DFT results

formula, space group, system, functional, result
Sr₂PdGa₃, P6̄m2, -, r2SCAN, "r2SCAN resistivity of a square wire of width 8 nm at room temperature, including any spin-orbit correction 32.8 μΩ-cm; Drude relaxation time at room temperature (r2SCAN, with any spin-orbit correction) 7.3 fs; Ziman resistivity ρ_e-ph at T = 77 K (r²SCAN plus SOC correction, if any) 6.27 μΩ-cm; plasma frequency (r2SCAN, with any SOC correction) 4.64 eV; (1/ρ)(dρ/dT) of the phonon-limited resistivity at room temperature in r2SCAN with any SOC correction 0.347 % per K; ρ_max/ρ_min over directions (r2SCAN, SOC-corrected where applicable) 3.61"
Zr₃TiN₄, R3̄m, -, r2SCAN, "r2SCAN resistivity of a square wire of width 8 nm at room temperature, including any spin-orbit correction 31.9 μΩ-cm; Drude relaxation time at room temperature (r2SCAN, with any spin-orbit correction) 4.6 fs; Ziman resistivity ρ_e-ph at T = 77 K (r²SCAN plus SOC correction, if any) 2.09 μΩ-cm; plasma frequency (r2SCAN, with any SOC correction) 7.03 eV; (1/ρ)(dρ/dT) of the phonon-limited resistivity at room temperature in r2SCAN with any SOC correction 0.419 % per K; ρ_max/ρ_min over directions (r2SCAN, SOC-corrected where applicable) 1.06"
Y₅Mg₄Ru₄, I4/m, -, r2SCAN, "r2SCAN resistivity of a square wire of width 8 nm at room temperature, including any spin-orbit correction 43.6 μΩ-cm; Drude relaxation time at room temperature (r2SCAN, with any spin-orbit correction) 14.6 fs; Ziman resistivity ρ_e-ph at T = 77 K (r²SCAN plus SOC correction, if any) 8.49 μΩ-cm; plasma frequency (r2SCAN, with any SOC correction) 2.80 eV; phonon-limited temperature coefficient of resistivity α (300 K) 0.348 % per K; ρ_max/ρ_min over directions (r2SCAN, SOC-corrected where applicable) 1.75"
RhBe, Pm-3m, -, r2SCAN, "r2SCAN resistivity of a square wire of width 8 nm at room temperature, including any spin-orbit correction 12.2 μΩ-cm; Drude relaxation time at room temperature (r2SCAN, with any spin-orbit correction) 10.4 fs; Ziman resistivity ρ_e-ph at T = 77 K (r²SCAN plus SOC correction, if any) 0.72 μΩ-cm; plasma frequency (r2SCAN, with any SOC correction) 8.81 eV; phonon-limited temperature coefficient of resistivity α (300 K) 0.395 % per K; ρ_max/ρ_min over directions (r2SCAN, SOC-corrected where applicable) 1.00"
TiNbB4, Immm, spin-orbit: if heavy, r2SCAN, "r2SCAN resistivity of a square wire of width 8 nm at room temperature, including any spin-orbit correction 16.6 μΩ-cm"
LaTiN2, R-3m, spin-orbit: if heavy, r2SCAN, "r2SCAN resistivity of a square wire of width 8 nm at room temperature, including any spin-orbit correction 45.6 μΩ-cm"
β-Nb2N, P-31m, -, r2SCAN, "r2SCAN resistivity of a square wire of width 8 nm at room temperature, including any spin-orbit correction 37.7 μΩ-cm; Drude relaxation time at room temperature (r2SCAN, with any spin-orbit correction) 9.9 fs; Ziman resistivity ρ_e-ph at T = 77 K (r²SCAN plus SOC correction, if any) 4.22 μΩ-cm; plasma frequency (r2SCAN, with any SOC correction) 3.89 eV; (1/ρ)(dρ/dT) of the phonon-limited resistivity at room temperature in r2SCAN with any SOC correction 0.385 % per K; ρ_max/ρ_min over directions (r2SCAN, SOC-corrected where applicable) 1.35"
LaCuGe2, Cmcm, -, r2SCAN, "r2SCAN resistivity of a square wire of width 8 nm at room temperature, including any spin-orbit correction 56.5 μΩ-cm; Drude relaxation time at room temperature (r2SCAN, with any spin-orbit correction) 10.4 fs; Ziman resistivity ρ_e-ph at T = 77 K (r²SCAN plus SOC correction, if any) 6.94 μΩ-cm; plasma frequency (r2SCAN, with any SOC correction) 3.59 eV; (1/ρ)(dρ/dT) of the phonon-limited resistivity at room temperature in r2SCAN with any SOC correction 0.350 % per K; ρ_max/ρ_min over directions (r2SCAN, SOC-corrected where applicable) 2.46"
La₂O, P4/mmm, -, r2SCAN, "r2SCAN resistivity of a square wire of width 8 nm at room temperature, including any spin-orbit correction 61.7 μΩ-cm; Drude relaxation time at room temperature (r2SCAN, with any spin-orbit correction) 3.0 fs; Ziman resistivity ρ_e-ph at T = 77 K (r²SCAN plus SOC correction, if any) 11.61 μΩ-cm; plasma frequency (r2SCAN, with any SOC correction) 5.31 eV; (1/ρ)(dρ/dT) of the phonon-limited resistivity at room temperature in r2SCAN with any SOC correction 0.350 % per K; ρ_max/ρ_min over directions (r2SCAN, SOC-corrected where applicable) 1.14"
NiAl₂, Fm3̄m, spin-orbit: if heavy, r2SCAN, "r2SCAN resistivity of a square wire of width 8 nm at room temperature, including any spin-orbit correction 14.2 μΩ-cm"
La2GaGe2, C2/m, -, r2SCAN, "r2SCAN resistivity of a square wire of width 8 nm at room temperature, including any spin-orbit correction 148.6 μΩ-cm; Drude relaxation time at room temperature (r2SCAN, with any spin-orbit correction) 16.5 fs; Ziman resistivity ρ_e-ph at T = 77 K (r²SCAN plus SOC correction, if any) 16.06 μΩ-cm; plasma frequency (r2SCAN, with any SOC correction) 1.84 eV; phonon-limited temperature coefficient of resistivity α (300 K) 0.351 % per K; ρ_max/ρ_min over directions (r2SCAN, SOC-corrected where applicable) 1.81"
Pd₅InAs, P4/mmm, -, r2SCAN, "r2SCAN resistivity of a square wire of width 8 nm at room temperature, including any spin-orbit correction 40.0 μΩ-cm; τ_Drude(300 K) 35.8 fs; Ziman resistivity ρ_e-ph at T = 77 K (r²SCAN plus SOC correction, if any) 2.33 μΩ-cm; Drude plasma frequency calculated with r2SCAN 3.27 eV; (1/ρ)(dρ/dT) of the phonon-limited resistivity at room temperature in r2SCAN with any SOC correction 0.352 % per K; ρ_max/ρ_min over directions (r2SCAN, SOC-corrected where applicable) 1.55"
Ti₅Si₂N₃, R3̄m, -, r2SCAN, "r2SCAN resistivity of a square wire of width 8 nm at room temperature, including any spin-orbit correction 33.5 μΩ-cm; Drude relaxation time at room temperature (r2SCAN, with any spin-orbit correction) 11.6 fs; Ziman resistivity ρ_e-ph at T = 77 K (r²SCAN plus SOC correction, if any) 2.66 μΩ-cm; plasma frequency (r2SCAN, with any SOC correction) 3.64 eV; (1/ρ)(dρ/dT) of the phonon-limited resistivity at room temperature in r2SCAN with any SOC correction 0.438 % per K; resistivity anisotropy ρ_max/ρ_min 5.34"
alpha-Ti, P63/mmc, -, r2SCAN, "r2SCAN resistivity of a square wire of width 8 nm at room temperature, including any spin-orbit correction 59.4 μΩ-cm; Drude relaxation time at room temperature (r2SCAN, with any spin-orbit correction) 6.8 fs; Ziman resistivity ρ_e-ph at T = 77 K (r²SCAN plus SOC correction, if any) 7.32 μΩ-cm; plasma frequency (r2SCAN, with any SOC correction) 3.92 eV; (1/ρ)(dρ/dT) of the phonon-limited resistivity at room temperature in r2SCAN with any SOC correction 0.364 % per K; ρ_max/ρ_min over directions (r2SCAN, SOC-corrected where applicable) 1.04"
La₂GeAs, Cmcm, -, r2SCAN, "r2SCAN resistivity of a square wire of width 8 nm at room temperature, including any spin-orbit correction 86.8 μΩ-cm; Drude relaxation time at room temperature (r2SCAN, with any spin-orbit correction) 11.0 fs; Ziman resistivity ρ_e-ph at T = 77 K (r²SCAN plus SOC correction, if any) 17.32 μΩ-cm; plasma frequency (r2SCAN, with any SOC correction) 2.24 eV; (1/ρ)(dρ/dT) of the phonon-limited resistivity at room temperature in r2SCAN with any SOC correction 0.348 % per K; resistivity anisotropy ρ_max/ρ_min 2.01"
Nb₄GaC₂, Cmcm, -, r2SCAN, "r2SCAN resistivity of a square wire of width 8 nm at room temperature, including any spin-orbit correction 49.7 μΩ-cm; Drude relaxation time at room temperature (r2SCAN, with any spin-orbit correction) 10.2 fs; Ziman resistivity ρ_e-ph at T = 77 K (r²SCAN plus SOC correction, if any) 5.20 μΩ-cm; plasma frequency (r2SCAN, with any SOC correction) 3.28 eV; (1/ρ)(dρ/dT) of the phonon-limited resistivity at room temperature in r2SCAN with any SOC correction 0.407 % per K; ρ_max/ρ_min over directions (r2SCAN, SOC-corrected where applicable) 2.16"